GeSi8C in R3m by PET-MAD-S 1.6 (machine-learned potential) → elastic constant C44 56.45 GPa, Poisson's ratio (Hill average) 0.246, Vickers hardness (empirical estimate) 8.901 GPa, longitudinal speed of sound in a polycrystal 7.912 km/s, transverse speed of sound in a polycrystal 4.590 km/s, elastic Debye temperature 574.9 K
BeAs2 in C2/c, -1.6% biaxial strain parallel to (001) by r2SCAN meta-GGA → volume 18.6 Å³/atom
C26H12F2N2O4 in P2_1/c, pressurized to 1 GPa by HSE06+D3 → longest distance from H to its first shell of neighbours 1.082 Å, change in volume -7.206 %
NaAgC2 in P42/mmc by TASK → mean electron effective mass 0.30 m_e
CaRuAs in P4/nmm by HSE06+D3(BJ) (remark: without LO-TO splitting) → highest zone-center phonon frequency 274 cm-1
Y5Ge2O12 in C2/m, -3.6% [100] uniaxial strain by r2SCAN meta-GGA → lattice constant a 11.80 Å, lattice constant b 5.809 Å, lattice constant c 7.253 Å, density 5.439 g/cm³, mean distance to the nearest neighbour 2.057 Å, shortest distance from Y to its first shell of neighbours 2.233 Å
ordered Cs1.5K0.5AgAs in Pm by HSE06 hybrid DFT → density 4.612 g/cm³, mean distance to the nearest neighbour 3.111 Å, lattice constant a 6.721 Å, lattice constant b 6.414 Å, lattice constant c 6.993 Å, β of the conventional cell 106.3 °
RuFeCoGa in P-42m by HSE06 hybrid DFT (remark: doubtful: it includes the strain energy of another functional's geometry) → energy relative to the F-43m order -23.05 meV/atom
PtAg in Pmmn by EAM (force field) → bulk modulus 156 GPa
VPt5 in P4/mmm by PET-OMat-S (machine-learned potential) (remark: without LO-TO splitting) → highest zone-center phonon frequency 262 cm-1
GeTiS2Te2 in P-3m1 by r²SCAN+rVV10 → density of states within about 0.2 eV of the Fermi level 0.292 states/eV per atom
C12H10P2Te2 in P1, pressurized to 4 GPa by rVV10 → calculated smallest direct gap 0.520 eV
MgSc2HfO6 in R-3 by SevenNet-l3i5 (machine-learned potential) (remark: without LO-TO splitting) → highest zone-center phonon frequency 628 cm-1
Hf4CO in Imma by MS-B86bl → density of states within about 0.4 eV of the Fermi level 0.582 states/eV per atom
Ca3Mg in Cmcm by MS-B86bl → density of states within about 0.2 eV of the Fermi level 1.096 states/eV per atom
Pt3TeSSe4 in P3m1 by r²SCAN+D3(BJ) → volume 21.1 Å³/atom
SiO2 in Ama2, pressurized to 12 GPa by HSE06 hybrid DFT → longest distance from O to its first shell of neighbours 1.607 Å, change in volume -24.78 %
Co4Cu in I4/m, in the unit cell of Ir4Cu by MVS → density of states within about 0.2 eV of the Fermi level 1.099 states/eV per atom, spin polarisation near the Fermi level -75.50 %, largest spin moment on one atom 2.141 μB
Ge6SSe2Te3 in C2/m by PET-OMat-S (machine-learned potential) → bulk modulus 51 GPa
Al6P4SbAs in C222 by PBEsol+D3(BJ) → calculated smallest direct gap 1.066 eV
CoNiCu4Al4 in Cm, pressurized to 1.5 GPa by DFT-LDA → density of states within about 0.2 eV of the Fermi level 0.515 states/eV per atom
CeBiTe in P4/nmm by PET-OMat-S (machine-learned potential) → shear modulus (Hill average) 28.28 GPa, Young's modulus (Hill average) 71.76 GPa, elastic constant C11 90.88 GPa, elastic constant C12 54.04 GPa, elastic constant C13 26.77 GPa, elastic constant C33 77.26 GPa
W3S2Se4 in P3m1 by PET-MAD-S 1.6+D3(BJ) (machine-learned potential) → volume 20.2 Å³/atom
LaAg5Te4 in C2/m by r²SCAN-L → mean electron effective mass 0.05 m_e